We ran r2SCAN meta-GGA on Rb₂ScF₅ [C2/m, monoclinic] and found that its mean Bader basin volume V_Bader of Rb is 24.8 Å^3, its mean Bader basin volume V_Bader of Sc is 8.1 Å^3 and its mean Bader basin volume V_Bader of F is 16.0 Å^3. We ran r2SCAN meta-GGA on V₆WMn₂ [C2/m, monoclinic] and found that its mean Bader basin volume V_Bader of V is 11.6 Å^3, its mean Bader basin volume V_Bader of W is 17.8 Å^3 and its mean Bader basin volume V_Bader of Mn is 13.9 Å^3. When ScMgAu₄ [C2/m, monoclinic] is calculated with r2SCAN meta-GGA, the mean Bader basin volume V_Bader of Sc is 10.2 Å^3, the mean Bader basin volume V_Bader of Mg is 5.6 Å^3 and the mean Bader basin volume V_Bader of Au is 23.1 Å^3. When MnCr₂SbO₈ [Cmmm, orthorhombic] is calculated with r2SCAN+U, the mean Bader basin volume V_Bader of Mn is 6.7 Å^3, the mean Bader basin volume V_Bader of Cr is 7.2 Å^3, the mean Bader basin volume V_Bader of Sb is 8.8 Å^3 and the mean Bader basin volume V_Bader of O is 11.4 Å^3. When RbInSiTe₄ [P2₁/m, monoclinic] is calculated with r2SCAN+rVV10, the mean Bader basin volume V_Bader of Rb is 30.8 Å^3, the mean Bader basin volume V_Bader of In is 22.7 Å^3, the mean Bader basin volume V_Bader of Si is 15.6 Å^3 and the mean Bader basin volume V_Bader of Te is 47.2 Å^3. We ran r2SCAN+rVV10 on BaRhAuBi₂ [P2₁/m, monoclinic] and found that its mean Bader basin volume V_Bader of Ba is 26.7 Å^3, its mean Bader basin volume V_Bader of Rh is 23.4 Å^3, its mean Bader basin volume V_Bader of Au is 26.1 Å^3 and its mean Bader basin volume V_Bader of Bi is 27.7 Å^3. When C₁₁H₁₃N₅O₄ [P2₁, monoclinic] is calculated with r2SCAN+rVV10, the mean Bader basin volume V_Bader of C is 7.2 Å^3, the mean Bader basin volume V_Bader of H is 5.1 Å^3, the mean Bader basin volume V_Bader of O is 14.8 Å^3 and the mean Bader basin volume V_Bader of N is 15.8 Å^3. We ran r2SCAN+rVV10 on GaZr₂Te₄ [P2/m, monoclinic] and found that its mean Bader basin volume V_Bader of Ga is 22.8 Å^3, its mean Bader basin volume V_Bader of Zr is 15.4 Å^3 and its mean Bader basin volume V_Bader of Te is 40.2 Å^3. We ran r2SCAN+rVV10 on RbSnS₄ [P2₁/c, monoclinic] and found that its mean Bader basin volume V_Bader of Rb is 28.8 Å^3, its mean Bader basin volume V_Bader of Sn is 16.0 Å^3 and its mean Bader basin volume V_Bader of S is 29.9 Å^3. We ran r2SCAN meta-GGA on ZnIn14Ga [Cmmm] and found that its mean Bader basin volume V_Bader of Zn is 20.3 Å^3, its mean Bader basin volume V_Bader of In is 25.6 Å^3 and its mean Bader basin volume V_Bader of Ga is 22.5 Å^3. We ran r2SCAN meta-GGA on NbNiRh2 [P4/mmm] and found that its mean Bader basin volume V_Bader of Nb is 12.0 Å^3, its mean Bader basin volume V_Bader of Ni is 11.6 Å^3 and its mean Bader basin volume V_Bader of Rh is 15.7 Å^3. We ran r2SCAN meta-GGA on CaNi₂Al₃ [P6/mmm, hexagonal] and found that its mean Bader basin volume V_Bader of Ca is 13.0 Å^3, its mean Bader basin volume V_Bader of Ni is 23.3 Å^3 and its mean Bader basin volume V_Bader of Al is 12.0 Å^3. We ran r2SCAN meta-GGA on La₂Ni₂Si [Immm, orthorhombic] and found that its mean Bader basin volume V_Bader of La is 22.4 Å^3, its mean Bader basin volume V_Bader of Ni is 17.1 Å^3 and its mean Bader basin volume V_Bader of Si is 20.9 Å^3. When SrAu₄As₂ [P4₂/mnm, tetragonal] is calculated with r2SCAN meta-GGA, the mean Bader basin volume V_Bader of Sr is 18.5 Å^3, the mean Bader basin volume V_Bader of Au is 21.7 Å^3 and the mean Bader basin volume V_Bader of As is 19.9 Å^3. When C₄H₆ON₂S₂ [P-1, triclinic] is calculated with r2SCAN+rVV10, the mean Bader basin volume V_Bader of C is 8.4 Å^3, the mean Bader basin volume V_Bader of H is 5.9 Å^3, the mean Bader basin volume V_Bader of O is 14.3 Å^3, the mean Bader basin volume V_Bader of N is 13.6 Å^3 and the mean Bader basin volume V_Bader of S is 27.7 Å^3. We ran r2SCAN+U on Ca₂FeReO₆ [P2₁/c, monoclinic] and found that its mean Bader basin volume V_Bader of Ca is 11.3 Å^3, its mean Bader basin volume V_Bader of Fe is 8.9 Å^3, its mean Bader basin volume V_Bader of Re is 9.3 Å^3 and its mean Bader basin volume V_Bader of O is 12.6 Å^3.